DFT results

PET-OMat-S (machine-learned potential) gives CoNi2Cu (space group P-6m2, hexagonal) an elastic constant C44 of 59.79 GPa, a Poisson's ratio (Hill average) of 0.314, a longitudinal speed of sound in a polycrystal of 5.608 km/s, a transverse speed of sound in a polycrystal of 2.919 km/s and an elastic Debye temperature of 436.7 K. PET-OMat-S (machine-learned potential) gives ZrMoN2 (space group P-3m1, trigonal) an elastic constant C44 of 183.6 GPa. rigid-ion Morse (force field) gives ilmenite-type MgGeO3 (space group R-3) an elastic constant C44 of 63.89 GPa, a Poisson's ratio (Hill average) of 0.291, a longitudinal speed of sound in a polycrystal of 7.992 km/s, a transverse speed of sound in a polycrystal of 4.340 km/s and an elastic Debye temperature of 670.9 K. In the lab, MgGeO3 (R-3) shows a longitudinal speed of sound of 7.97 km/s (ilmenite structure, polycrystal) and a transverse speed of sound of 4.21 km/s (ilmenite structure, polycrystal). MACE-MPA-0 (machine-learned potential) gives Ga2Al2N3As (space group R3m) an elastic constant C44 of 44.94 GPa. GFN1-xTB (tight binding) gives Ga2PAs (space group P3m1) an elastic constant C44 of 28.16 GPa, a Poisson's ratio (Hill average) of 0.269, a Vickers hardness (empirical estimate) of 5.207 GPa, a longitudinal speed of sound in a polycrystal of 4.981 km/s, a transverse speed of sound in a polycrystal of 2.801 km/s and an elastic Debye temperature of 325.5 K. PET-OMat-S (machine-learned potential) predicts that MgGeN2 (space group P3m1) has an elastic constant C44 of 57.30 GPa. SevenNet-l3i5 (machine-learned potential) predicts that MgSnO3 (space group R32, rhombohedral) (same cell size and shape as CdSnO3) has an elastic constant C44 of 37.90 GPa, a Poisson's ratio (Hill average) of 0.254, a longitudinal speed of sound in a polycrystal of 5.272 km/s, a transverse speed of sound in a polycrystal of 3.029 km/s and an elastic Debye temperature of 420.3 K. MACE-MPA-0 (machine-learned potential) predicts that AgNi3In2 (space group P-6m2, hexagonal) has an elastic constant C44 of 29.57 GPa. MACE-MPA-0 (machine-learned potential) gives LaGd3S6 (space group P3m1, trigonal) an elastic constant C44 of 37.25 GPa. DFT (PBE) gives PdCd3 (space group Pm-3m, cubic) an elastic constant C44 of 38.08 GPa, a Poisson's ratio (Hill average) of 0.369, a longitudinal speed of sound in a polycrystal of 3.448 km/s, a transverse speed of sound in a polycrystal of 1.569 km/s and an elastic Debye temperature of 197.0 K. PET-MAD-S 1.6 (machine-learned potential) predicts that NiAs-type MoN (space group P63/mmc, hexagonal) has an elastic constant C44 of 129.7 GPa. DFT (PBEsol) gives In6PAs5 (space group P3m1) an elastic constant C44 of 23.34 GPa, a Poisson's ratio (Hill average) of 0.299, a Vickers hardness (empirical estimate) of 4.007 GPa, a longitudinal speed of sound in a polycrystal of 4.119 km/s, a transverse speed of sound in a polycrystal of 2.204 km/s and an elastic Debye temperature of 242.2 K. MACE-MPA-0 (machine-learned potential) gives Ba2ScTaO6 (space group P4/mmm, tetragonal) an elastic constant C44 of 87.29 GPa, a Poisson's ratio (Hill average) of 0.244, a longitudinal speed of sound in a polycrystal of 6.266 km/s, a transverse speed of sound in a polycrystal of 3.647 km/s and an elastic Debye temperature of 494.1 K. PET-MAD-S 1.6 (machine-learned potential) predicts that ordered Hg0.5Cd0.5Se0.5Te0.5 (space group R3m, rhombohedral) has an elastic constant C44 of 11.60 GPa, a Poisson's ratio (Hill average) of 0.367, a longitudinal speed of sound in a polycrystal of 2.963 km/s, a transverse speed of sound in a polycrystal of 1.360 km/s and an elastic Debye temperature of 143.3 K. CHGNet 0.3.0 (machine-learned potential) gives Sr2TiMoO6 (space group P4/mmm, tetragonal) an elastic constant C44 of 43.29 GPa, a Poisson's ratio (Hill average) of 0.344, a longitudinal speed of sound in a polycrystal of 6.295 km/s, a transverse speed of sound in a polycrystal of 3.073 km/s and an elastic Debye temperature of 437.6 K. MACE-MPA-0+D3(BJ) (machine-learned potential) gives Sr3O2Se (space group P-3m1) an elastic constant C44 of 42.63 GPa, a Poisson's ratio (Hill average) of 0.273, a longitudinal speed of sound in a polycrystal of 4.689 km/s, a transverse speed of sound in a polycrystal of 2.619 km/s and an elastic Debye temperature of 314.1 K. DFT (PBE) gives BiSb (space group R3m) an elastic constant C44 of 15.22 GPa. PET-OMat-S (machine-learned potential) predicts that ordered Cd0.5Zn0.5O (space group R3m, rhombohedral) has an elastic constant C44 of 22.50 GPa, a Poisson's ratio (Hill average) of 0.374, a longitudinal speed of sound in a polycrystal of 4.845 km/s, a transverse speed of sound in a polycrystal of 2.174 km/s and an elastic Debye temperature of 298.7 K. SevenNet-l3i5 (machine-learned potential) gives Ge3Si3N8 (space group R3) an elastic constant C44 of 103.6 GPa, a Poisson's ratio (Hill average) of 0.265, a Vickers hardness (empirical estimate) of 17.86 GPa, a longitudinal speed of sound in a polycrystal of 8.950 km/s, a transverse speed of sound in a polycrystal of 5.064 km/s and an elastic Debye temperature of 762.0 K. PET-OMat-S (machine-learned potential) gives Al2PAs (space group R3m) an elastic constant C44 of 37.88 GPa. optB88-vdW predicts that SrGe2 (space group I4/mmm, tetragonal) has an elastic constant C44 of -5.94 GPa. SevenNet-l3i5 (machine-learned potential) predicts that Ti3WCo8 (space group R3m, rhombohedral) has an elastic constant C44 of 69.85 GPa, a Poisson's ratio (Hill average) of 0.329, a longitudinal speed of sound in a polycrystal of 5.705 km/s, a transverse speed of sound in a polycrystal of 2.878 km/s and an elastic Debye temperature of 417.6 K. DFT (PBEsol) gives CuSe (space group F-43m, cubic) an elastic constant C44 of 16.08 GPa, a Poisson's ratio (Hill average) of 0.441, a longitudinal speed of sound in a polycrystal of 3.970 km/s, a transverse speed of sound in a polycrystal of 1.292 km/s and an elastic Debye temperature of 161.7 K. DFT-LDA gives MgBe2As2 (space group P-3m1, trigonal) (same cell size and shape as MgBe2P2) an elastic constant C44 of 41.42 GPa, a Poisson's ratio (Hill average) of 0.292, a longitudinal speed of sound in a polycrystal of 6.731 km/s, a transverse speed of sound in a polycrystal of 3.648 km/s and an elastic Debye temperature of 505.7 K.